Benchmark for La3Pd5Si (Imma)

### Band gap
| source | value | notes |
|---|---|---|
| r2SCAN+rVV10 | 0.00 eV | calculated |
| r²SCAN | 0.00 eV | calculated |
| lab | 0 eV | a metal, no gap |